First-principles data

When ordered Hg0.5Zn0.5S (space group I-42d) is calculated with r²SCAN+rVV10, the average volume per atom is 22 A^3/atom.

We ran r²SCAN+rVV10 on yttrium monocarbide (space group I4/mmm) and found that its average volume per atom is 18 A^3/atom.

When LaCmAu2 (space group P2_1/m) is calculated with r2SCAN, the average volume per atom is 26 A^3/atom.

We ran r2SCAN on Co4 Nb1 W1 (space group F-43m) and found that its average volume per atom is 13 A^3/atom.